crystal, space group, method, remark, magnetic moment [μB per atom]
BaFeF4, Cmc21, r2SCAN, -, 0.00
cubic Y2O3, Ia-3, r2SCANh, -, 0.00
CoRu3, Pmmn, r2SCAN, -, 0.00
RuZn6, Pm-3, r2SCAN, -, 0.10
PtSe, P42/mmc, r2SCAN, -, 0.00
CuZn2AlTe4, I-42m, r2SCAN, -, 0.00
Sm2MgSe4, Fd-3m, r2SCAN, 4f moments left out, 0.00
In4SbP3, P-43m, r2SCAN+rVV10, -, 0.00